First-principles data

Si at the C site near the SiO$_{2}$/polar 4H-SiC interfaces, model no. 3, 5.8 Å into the 4H-SiC from interface 2, the C face, (000-1), of 4H-SiC against SiO2, at a site bonded to 4 Si; HISS (remark: one site in one model; shallow levels aren't counted); trap charge state in equilibrium with E$_{F}$ at E$_{v}$ of 4H-SiC 1 e; stable charge state at the CBM of 4H-SiC 0.00 e